First-principles data

Compound, Symmetry, Case, Method, Result
CrNb2O6, P4_2/mnm, -, r²SCAN+U, mass per unit volume 5.52 g/cm3; energy relative to the most stable decomposition products 4 meV per atom
K2Si2O5·3H2O, P1, no spin, r²SCAN+rVV10, mass per unit volume 2.19 g/cm3; cohesive energy of the solid 4.59 eV per atom
KCu2Ni2S3, P4mm, -, r²SCAN, mass per unit volume 4.73 g/cm3; energy relative to the most stable decomposition products 74 meV per atom; cohesive energy of the solid 3.87 eV per atom; density of states at the Fermi level 0.54 per eV per atom
Ca2PdWO6, P21/c, -, r²SCAN, mass per unit volume 6.35 g/cm3; energy relative to the most stable decomposition products 121 meV per atom; cohesive energy of the solid 5.74 eV per atom
Sr3VSb3, P-1, -, r²SCAN, mass per unit volume 4.88 g/cm3; energy relative to the most stable decomposition products 71 meV per atom; cohesive energy of the solid 3.49 eV per atom; density of states at the Fermi level 0.15 per eV per atom
NiPtS2, Pmna, -, r²SCAN+rVV10, mass per unit volume 7.81 g/cm3; energy relative to the most stable decomposition products 31 meV per atom; cohesive energy of the solid 4.78 eV per atom
CeAgCl6, P2_1/c, -, r²SCAN+U, mass per unit volume 3.37 g/cm3; energy relative to the most stable decomposition products 68 meV per atom
Ag4Cu5O10, P-1, -, r²SCAN, mass per unit volume 6.48 g/cm3; energy relative to the most stable decomposition products 43 meV per atom; cohesive energy of the solid 3.59 eV per atom; density of states at the Fermi level 0.32 per eV per atom
Ba5Sb2Te4, R-3m, -, optB86b-vdW, mass per unit volume 5.31 g/cm3; energy relative to the most stable decomposition products 30 meV per atom; density of states at the Fermi level 0.08 per eV per atom
ordered Cd0.2Zn0.8O, Cmc2_1, -, r²SCAN, mass per unit volume 6.00 g/cm3; energy relative to the most stable decomposition products 20 meV per atom; cohesive energy of the solid 3.66 eV per atom
ScPtGe2As5, P4/nmm, -, r²SCAN+rVV10, mass per unit volume 7.16 g/cm3; energy relative to the most stable decomposition products 222 meV per atom; cohesive energy of the solid 4.11 eV per atom; density of states at the Fermi level 0.34 per eV per atom
NaRuO2F2, P-421m, -, r²SCAN, mass per unit volume 4.40 g/cm3; energy relative to the most stable decomposition products 23 meV per atom; cohesive energy of the solid 4.37 eV per atom